MoCl3 (Pm-3m) | r2SCAN | density of states within about 0.2 eV of the Fermi level 1.163 states/eV per atom | mean Fermi velocity 3.622 10⁵ m/s
Rh2Pt7 (Fmmm) | r2SCAN | elastic Debye temperature 270.4 K